[SevenNet-l3i5 (machine-learned potential)] CoMnCTe [Pmn21]: bulk modulus = 106 GPa
[SevenNet-0 (machine-learned potential)] BiSbScFeO6 [No. 146]: bulk modulus = 52 GPa